Calculations on the point defect Si_i in beta-Si3N4 (charge -1, spin 1/2, about Cs symmetry, nucleus: N with 3 Si at 1.73 to 1.75 Å, 2.96 Å from the atom with the most spin, mean of 2 alike) with PBEsol on HSE06 geometries yield an isotropic ¹⁴N hyperfine coupling a of 2.69 MHz, an axial ¹⁴N hyperfine coupling b (A∥ = a + 2b) of 1.13 MHz, a quadrupole coupling eQVzz/h of ¹⁴N of -2.29 MHz and a net spin on the atom (in its Voronoi cell) of 0.029 electrons.